## interstitial H near the amorphous SiO$_2$/β-Ga$_2$O$_3$($\bar{2}$01) interface, 0.1 Å into the β-Ga2O3 from interface 2, bonded to 1 O at charge +1, bonded to 1 Ga at charge -1, Fermi level at the VBM of β-Ga2O3, against H2 molecules
hybrid DFT (HSE06) results
remark: one site in one model; not checked against measurements
formation energy of the +1 charge state: -4.22 eV